Computed values

[PBEsol] Mn3Se4 (Fd-3m), on the lattice of Ni3Se4: elastic constant C44 = 18.29 GPa, largest spin moment on one atom = 3.042 μB, Poisson's ratio (Hill average) = 0.409, longitudinal speed of sound in a polycrystal = 4.306 km/s, transverse speed of sound in a polycrystal = 1.689 km/s, elastic Debye temperature = 221.7 K
[HSE06] Fe3RhSi4 (No. 146) (remark: doubtful): elastic constant C44 = 103.8 GPa, Poisson's ratio (Hill average) = 0.245, longitudinal speed of sound in a polycrystal = 6.820 km/s, transverse speed of sound in a polycrystal = 3.965 km/s, elastic Debye temperature = 574.4 K
[PET-MAD-S 1.6 (machine-learned potential)] Y5Ti3N8 (No. 166): elastic constant C44 = 143.8 GPa, Poisson's ratio (Hill average) = 0.198, longitudinal speed of sound in a polycrystal = 8.008 km/s, transverse speed of sound in a polycrystal = 4.916 km/s, elastic Debye temperature = 694.8 K
[MACE-MPA-0 (machine-learned potential)] AgIn3P2Se2 (P-4m2): elastic constant C44 = 21.12 GPa, Poisson's ratio (Hill average) = 0.346, longitudinal speed of sound in a polycrystal = 3.837 km/s, transverse speed of sound in a polycrystal = 1.861 km/s, elastic Debye temperature = 205.5 K
[MACE-MPA-0 (machine-learned potential)] Pd2AuCoSn4 (No. 164): elastic constant C44 = 44.28 GPa, Poisson's ratio (Hill average) = 0.356, longitudinal speed of sound in a polycrystal = 3.664 km/s, transverse speed of sound in a polycrystal = 1.730 km/s, elastic Debye temperature = 212.1 K
[MACE-MPA-0 (machine-learned potential)] YSc4Ru5 (No. 123): elastic constant C44 = 31.16 GPa, Poisson's ratio (Hill average) = 0.339, longitudinal speed of sound in a polycrystal = 5.115 km/s, transverse speed of sound in a polycrystal = 2.525 km/s, elastic Debye temperature = 326.4 K
[PBEsol] Ga6As5Sb (No. 156), on the lattice of Al6As5Sb: elastic constant C44 = 34.88 GPa, Poisson's ratio (Hill average) = 0.246, longitudinal speed of sound in a polycrystal = 4.623 km/s, transverse speed of sound in a polycrystal = 2.684 km/s, elastic Debye temperature = 308.1 K
[PET-OMat-S (machine-learned potential)] Ru2CoPt4Ag (No. 123): elastic constant C44 = 95.75 GPa, Poisson's ratio (Hill average) = 0.319, longitudinal speed of sound in a polycrystal = 4.512 km/s, transverse speed of sound in a polycrystal = 2.327 km/s, elastic Debye temperature = 315.9 K
[PET-OMat-S (machine-learned potential)] Ru2CoCu5 (No. 156): elastic constant C44 = 54.40 GPa, Poisson's ratio (Hill average) = 0.320, longitudinal speed of sound in a polycrystal = 5.212 km/s, transverse speed of sound in a polycrystal = 2.679 km/s, elastic Debye temperature = 385.8 K
[PET-OMat-S (machine-learned potential)] VMn4Mo5 (No. 123): elastic constant C44 = 67.44 GPa, Poisson's ratio (Hill average) = 0.349, longitudinal speed of sound in a polycrystal = 5.551 km/s, transverse speed of sound in a polycrystal = 2.674 km/s, elastic Debye temperature = 375.1 K
[EAM (force field)] FePt9Cu2 (No. 123): elastic constant C44 = 99.38 GPa, Poisson's ratio (Hill average) = 0.369, longitudinal speed of sound in a polycrystal = 4.371 km/s, transverse speed of sound in a polycrystal = 1.989 km/s, elastic Debye temperature = 277.5 K
[SevenNet-0+D3(BJ) (machine-learned potential)] Ba2CaSe3 (P-3m1), on the lattice of Ba2CaS3: elastic constant C44 = 45.27 GPa, Poisson's ratio (Hill average) = 0.336, longitudinal speed of sound in a polycrystal = 4.456 km/s, transverse speed of sound in a polycrystal = 2.214 km/s, elastic Debye temperature = 241.2 K
[PET-OMat-S (machine-learned potential)] NbCoAl5 (P4/mmm): elastic constant C44 = 70.37 GPa, Poisson's ratio (Hill average) = 0.250, longitudinal speed of sound in a polycrystal = 6.739 km/s, transverse speed of sound in a polycrystal = 3.893 km/s, elastic Debye temperature = 515.9 K
[MACE-MPA-0 (machine-learned potential)] MgAs2O6 (No. 162): elastic constant C44 = 49.35 GPa, Poisson's ratio (Hill average) = 0.261, longitudinal speed of sound in a polycrystal = 6.952 km/s, transverse speed of sound in a polycrystal = 3.957 km/s, elastic Debye temperature = 597.5 K
[SevenNet-0 (machine-learned potential)] CsNa2Sb (No. 160): elastic constant C44 = 4.96 GPa, Poisson's ratio (Hill average) = 0.258, longitudinal speed of sound in a polycrystal = 2.604 km/s, transverse speed of sound in a polycrystal = 1.488 km/s, elastic Debye temperature = 139.9 K
[GFN1-xTB (tight binding)] Ga2Al2As3Sb (R3m): elastic constant C44 = 20.31 GPa, Poisson's ratio (Hill average) = 0.328, Vickers hardness (empirical estimate) = 3.561 GPa, longitudinal speed of sound in a polycrystal = 4.436 km/s, transverse speed of sound in a polycrystal = 2.242 km/s, elastic Debye temperature = 259.8 K
[PET-OMat-S (machine-learned potential)] Sc3Cd2In (No. 123): elastic constant C44 = 59.17 GPa, Poisson's ratio (Hill average) = 0.302
[HSE06] RhCo2Ir2Al5 (No. 123) (remark: doubtful): elastic constant C44 = 133.9 GPa, Poisson's ratio (Hill average) = 0.229, longitudinal speed of sound in a polycrystal = 6.098 km/s, transverse speed of sound in a polycrystal = 3.615 km/s, elastic Debye temperature = 510.6 K
[PET-OMAD-S (machine-learned potential)] CdAl4Sb4Te (No. 160): elastic constant C44 = 23.47 GPa, Poisson's ratio (Hill average) = 0.275, longitudinal speed of sound in a polycrystal = 4.278 km/s, transverse speed of sound in a polycrystal = 2.382 km/s, elastic Debye temperature = 254.1 K
[PET-OMat-S (machine-learned potential)] Pt3Ni3GeSi5 (No. 99): elastic constant C44 = 71.38 GPa, Poisson's ratio (Hill average) = 0.353
[PBEsol] K3SF (No. 221): elastic constant C44 = 10.83 GPa, Poisson's ratio (Hill average) = 0.253, longitudinal speed of sound in a polycrystal = 4.620 km/s, transverse speed of sound in a polycrystal = 2.655 km/s, elastic Debye temperature = 300.4 K
[PET-MAD-S 1.6 (machine-learned potential)] Ag5Li3 (No. 123): elastic constant C44 = 28.40 GPa, Poisson's ratio (Hill average) = 0.274, longitudinal speed of sound in a polycrystal = 3.174 km/s, transverse speed of sound in a polycrystal = 1.772 km/s, elastic Debye temperature = 225.4 K
[PET-OMat-S (machine-learned potential)] Pd5CuIn4 (No. 123): elastic constant C44 = 48.58 GPa, Poisson's ratio (Hill average) = 0.387
[SevenNet-0 (machine-learned potential)] FeAl2B2 (No. 127): elastic constant C44 = 61.84 GPa, Poisson's ratio (Hill average) = 0.297, longitudinal speed of sound in a polycrystal = 7.681 km/s, transverse speed of sound in a polycrystal = 4.129 km/s, elastic Debye temperature = 647.6 K